Computed values

Calculations on the (110) surface of ScAg2Al in Fm-3m (ending in ScAg2Al over ScAg2Al) with r²SCAN yield an E_surf of 1.30 J m⁻². With r²SCAN, we obtain for the (110) facet of BaTiOF4 in Pbcm, No. 57 (terminated by F over Ba) an E_surf of 0.45 J m⁻². Calculations on the (11-20) facet of CdIn4P4Se in R3m, No. 160 (terminated by CdIn4P4Se over CdIn4P4Se) with r²SCAN+rVV10 yield an E_surf of 0.77 J m⁻². Calculations on the (31-3) facet of Sc3Pt2Ga4 intermetallic in C2/m, No. 12 (terminated by Sc3Pt2Ga4 over Sc3Pt2Ga4) with r²SCAN yield an E_surf of 1.66 J m⁻². With r²SCAN, we obtain for the (11-20) facet of BaHfSi3O9 in P-6c2, No. 188 (terminated by half a layer of Si2O4 over O) an E_surf of 1.52 J m⁻². With r²SCAN, we obtain for the (110) facet of Zr3Cu intermetallic in P4/mmm, No. 123 (terminated by Zr3Cu over Zr3Cu) an E_surf of 1.72 J m⁻². With r²SCAN, we obtain for the (012) facet of SrGeO3 in P2_1/c, No. 14 (terminated by O over 3 O) an E_surf of 0.51 J m⁻². Calculations on the (0001) facet of CuAsO3 in R-3, No. 148 (terminated by Cu over 3 O) with r²SCAN yield an E_surf of 0.20 J m⁻². With r²SCAN, we obtain for the (10-10) facet of SmZnSn intermetallic in P6_3/mmc, No. 194 (terminated by half a layer of Sm over ZnSn) an E_surf of 1.42 J m⁻². With r²SCAN+rVV10, we obtain for the (110) facet of AsTe in Fm-3m, No. 225 (terminated by AsTe over AsTe) an E_surf of 0.45 J m⁻². Calculations on the (10-11) surface of HgCd2O3 in R-3m (ending in half a plane of O over Cd) with r²SCAN yield an E_surf of 0.75 J m⁻². Calculations on the (100) facet of Er2RuIn intermetallic in P4/mmm, No. 123 (terminated by half a layer of Er over RuIn) with r²SCAN yield an E_surf of 1.65 J m⁻².